First-principles data

r2SCAN+rVV10 gives the reaction O-H* + Hf(NMe2)4 → O-Hf(NMe2)3* + HNMe2 (Hf(NMe2)4 = tetrakis(dimethylamido)hafnium) at a full inhibitor layer of 1-octanethiol (bound by OctSH + OH* → C8H17S* + H2O; 4.2 per nm²), less one molecule per cell, on amorphous HfO2 with 6.7 OH per nm² (1.19 nm² cell) (remark: not checked against measurements; a surface atom is drawn up, over an unknown barrier; one patch of a glass that a learned potential made) an energy of the adsorbed products relative to the separated reactants of 0.37 eV.